First-principles data

PBEsol ΔSCF on r²SCAN+rVV10 geometries predicts that a Pt atom (bonded to 4 C, and to 2 Si of the surface) of intact adsorbed Pt(MeCp)Me3 on bare C54-phase TiSi2(001) (adsorbed at a surface density of 0.64 × 10¹⁴ per cm²) (remark: not checked against measurements; the thin slab distorts; the surface is metastable, as it has a lower form; partly dissociated, with a bond stretched by over 18%; at best metastable, as a reacted form is lower; less sure for a transition metal in a compound) has a core-level Pt 4f7/2 binding-energy shift (relative to Pt bonded to 8 C in gaseous Pt(MeCp)Me3, after adding the adsorbate-free surface's work function) of -2.00 eV.
RPBE ΔSCF on r²SCAN+rVV10 geometries predicts that a Pt atom (bonded to 8 C) of intact adsorbed Pt(MeCp)Me3 on CoSi2(111) without adsorbates, its outer trilayer consisting of one Co plane between two Si planes (adsorbed at a surface density of 0.91 × 10¹⁴ per cm²) (remark: not checked against measurements; a charge-transfer final state, so the main line may lie higher; less sure for a transition metal in a compound) has a core-level Pt 4f7/2 binding-energy shift (relative to Pt bonded to 8 C in gaseous Pt(MeCp)Me3, after adding the adsorbate-free surface's work function) of -0.31 eV.
r²SCAN ΔSCF on r²SCAN+rVV10 geometries gives a Pt atom (bonded to 4 C, and to Si of the surface) of intact adsorbed Pt(MeCp)Me3 on bare NiSi(010), in the setting Pnma, whose b is the shortest axis (coverage 0.89 per nm²) (remark: not checked against measurements; the thin slab distorts; the surface is metastable, as it has a lower form; partly dissociated, with a bond stretched by over 18%; at best metastable, as a reacted form is lower; less sure for a transition metal in a compound) a core-level Pt 4f7/2 binding-energy shift (relative to Pt bonded to 8 C in gaseous Pt(MeCp)Me3, after adding the adsorbate-free surface's work function) of -1.21 eV, an initial-state part of the Pt 4f7/2 shift (relative to Pt bonded to 8 C in gaseous Pt(MeCp)Me3, after adding the adsorbate-free surface's work function) of 1.11 eV and a final-state (screening) part of the Pt 4f7/2 shift (relative to Pt bonded to 8 C in gaseous Pt(MeCp)Me3, after adding the adsorbate-free surface's work function) of -2.32 eV.
PBEsol ΔSCF on r²SCAN+rVV10 geometries gives a Pt atom (in C9H15Pt; bonded to 8 C) of the adsorbed product of the step Pt(MeCp)Me3 → C9H15Pt* + H* (Pt(MeCp)Me3 dissociates at a C-H bond of the ring's methyl) on pristine iridium (111) substrate (adsorbed at a surface density of 0.98 × 10¹⁴ per cm²) (remark: not checked against measurements; the product may have lower forms; a charge-transfer final state, so the main line may lie higher; less sure for a transition metal in a compound) a core-level Pt 4f7/2 binding-energy shift (relative to Pt bonded to 8 C in gaseous Pt(MeCp)Me3, after adding the adsorbate-free surface's work function) of -0.08 eV.